{"compound": "MgCd4S2Se3", "space_group": "R3m, no. 160", "system": "[0001] axis strained uniaxially by -1.5%", "method": "r²SCAN", "remark": "without LO-TO splitting", "top zone-centre optical mode [cm-1]": 323}